DFT results

Mo3 Re1 S5 Se3 (Pm), under uniaxial strain of +1% in the [010] direction by PBE+D3(BJ) -> near-Fermi-level density of states (DOS, window half-width ≈ 0.4 eV) 0.271 states/eV per atom, energy relative to the unstrained structure 0.671 meV per atom, longitudinal stress in uniaxial tension (+) or compression (−) 1.294 GPa